The CTB on (111) in AlAs (F-43m) (rotation twin, 2% biaxial tensile strain in the plane, repeat distance 36 Å) was studied in HSE06 on r2SCAN geometries (remark: not checked against measurements), where its calculated energy gap Eg of the pristine crystal (no fault) equals 1.967 eV. Within r2SCAN, the (111) ISF in CdS (F-43m) (periodic images 47 Å apart) (remark: not checked against measurements) is found to have a calculated energy gap Eg of the pristine crystal (no fault) of 1.550 eV.